Relaxed structures from a DFT study of the aqueous oxidation of the Ge-Ge bond of Ge(SiH3)2(OH)-GeH3 (a cluster model of SiGe) by H2O2; 3 further explicit waters

They can include metastable forms and fragments. Learned potentials proposed many of the starting structures.

The reactants' complex (2 Ge, 18 H, 6 O and 2 Si atoms, singlet), relaxed in B3LYP-D4 in a continuum of water:
28
pbc="F F F"
O 0.067 -0.083 -0.369
Ge 1.391 0.465 0.818
Si 3.285 1.035 -0.543
Si 1.664 -1.507 2.152
Ge 0.419 2.37 2.009
O -2.39 -0.414 0.726
O -3.141 0.082 -0.403
O -2.954 -2.037 -2.005
O -0.289 -2.447 -1.604
O -1.378 1.919 -1.56
H -0.276 0.67 -0.91
H 4.418 1.455 0.321
H 3.698 -0.14 -1.354
H 2.928 2.151 -1.456
H 2.147 -2.632 1.312
H 0.359 -1.876 2.758
H 2.65 -1.243 3.231
H 1.48 3.051 2.896
H -0.109 3.392 0.982
H -0.753 1.901 2.893
H -1.448 -0.325 0.411
H -3.15 -0.71 -1.021
H -1.991 -2.259 -1.904
H -3.43 -2.811 -1.667
H -0.065 -1.578 -1.179
H 0.249 -2.485 -2.409
H -1.259 2.663 -0.95
H -2.119 1.395 -1.177

The products' complex (2 Ge, 18 H, 6 O and 2 Si atoms, singlet), relaxed in B3LYP-D4 in a continuum of water:
28
pbc="F F F"
O 1.249 0.338 1.023
Ge 1.169 -0.79 -0.413
Si 1.635 -2.944 0.554
Si 2.454 0.097 -2.241
Ge -1.995 -1.693 -0.615
O -2.663 1.996 1.346
O -0.545 -0.668 -1.018
O -1.277 2.006 -1.056
O -1.01 0.166 2.535
O 1.01 2.906 0.106
H 1.247 1.287 0.734
H 1.165 -4.017 -0.356
H 0.962 -3.058 1.871
H 3.105 -3.05 0.732
H 1.81 1.345 -2.721
H 3.841 0.381 -1.797
H 2.476 -0.907 -3.334
H -3.04 -0.749 -0.007
H -1.534 -2.771 0.381
H -2.466 -2.301 -1.946
H -2.104 1.327 1.817
H -3.535 1.58 1.266
H -1.843 2.039 -0.248
H -1.028 1.054 -1.124
H -0.159 0.219 2.029
H -0.777 0.385 3.45
H 0.189 2.666 -0.4
H 1.662 3.156 -0.565

An intermediate (2 Ge, 18 H, 6 O and 2 Si atoms, singlet), relaxed in B3LYP-D4 in a continuum of water:
28
pbc="F F F"
O -1.755 -3.691 0.203
Ge -0.881 -1.994 0.283
Si -2.053 -1.171 2.201
Si 1.41 -2.61 0.61
Ge -1.456 -1.029 -1.883
O -0.599 1.295 0.749
O 0.344 0.216 0.472
O 2.089 3.484 -1.041
O 0.748 3.395 1.033
O 1.718 0.956 -1.587
H -1.152 1.342 -0.054
H -1.135 -0.529 3.174
H -3.119 -0.204 1.833
H -2.712 -2.321 2.88
H 1.811 -2.405 2.028
H 1.604 -4.052 0.288
H 2.328 -1.823 -0.252
H -1.828 0.468 -1.75
H -0.274 -1.119 -2.874
H -2.667 -1.75 -2.52
H 0.157 2.533 0.915
H -1.459 -4.189 -0.574
H 1.997 2.522 -1.338
H 3.033 3.624 -0.863
H 0.151 4.161 1.093
H 1.351 3.494 0.144
H 1.198 0.746 -2.377
H 1.149 0.649 -0.793
